Computed values

DFT-r2SCAN gives LiAl3B8 in P6/mmm a magnetic moment per atom of 0.00 Bohr magnetons per atom.

DFT-r2SCAN predicts that BiInSe2 in C2 has a magnetic moment per atom of 0.00 Bohr magnetons per atom.

r2SCAN+rVV10 predicts that Cs2NaInSb2 in Ibam has a magnetic moment per atom of 0.00 Bohr magnetons per atom.

DFT-r2SCAN gives Sm5YN4 in P2/c (remark: 4f moments left out; the magnetic order is undecided) a magnetic moment per atom of 0.00 Bohr magnetons per atom.

DFT-r2SCAN predicts that Hf6Sn2O in Fm-3m has a magnetic moment per atom of 0.00 Bohr magnetons per atom.

DFT-HSE06 predicts that BeWN2 in P63mc has a magnetic moment per atom of 0.00 Bohr magnetons per atom.

r2SCAN+rVV10 gives Pa<sub>2</sub>ThTe<sub>2</sub> in I4/mmm (remark: the magnetic order is undecided) a magnetic moment per atom of 0.00 Bohr magnetons per atom.

DFT-HSE06 predicts that Li2Pb2O3 in I213 has a magnetic moment per atom of 0.00 Bohr magnetons per atom.